Computed values

We ran r²SCAN on the (111) surface of HfC (Fm-3m) (16.1 Å slab, with a stepped cut in a cell of 6.56 × 6.56 Å at 60°, on one of the slab's two faces, for the Hf atom 1.81 Å below the outermost atom) (remark: r2SCAN probably overstates the clean faces' magnetism; may depend on the slab's thickness) and found that its Bader charge is 1.70 e, its closest Hf-C contact is 2.168 angstrom and its local magnetic moment is 0.26 Bohr magnetons. We ran r²SCAN on the (111) facet of MgO (magnesium oxide) (Fm-3m) (17.0 Å thick slab, stepped cut, 5.93 × 5.93 Å surface cell, γ = 60°, O atom 2.34 Å below the topmost atom on one of the two faces) (remark: may depend on the slab's thickness) and found that its Bader charge is -1.65 e and its closest O-Mg contact is 2 angstrom. When the (100) facet of FeAl (iron monoaluminide) (Pm-3m) (17.0 Å slab, cut between atomic planes 1.42 Å apart, with Fe outermost on one side and Al on the other, reconstructed in a cell of 5.68 × 5.68 Å, on the side cut with Al outermost, for the Fe atom 1.21 Å below the outermost atom) is calculated with r²SCAN (remark: a lower, probably false magnetic state was set aside), the Bader charge is -2.47 e and the closest Fe-Al contact is 2.345 angstrom. When the (310) facet of Si (silicon) (Fd-3m) (18.1 Å thick slab, stepped cut, 10.18 × 10.18 Å surface cell, γ = 115°, Si atom 0.14 Å below the topmost atom on one of the two faces) is calculated with r²SCAN, the Bader charge is 0.21 e and the closest Si–Si separation is 2.43 angstrom.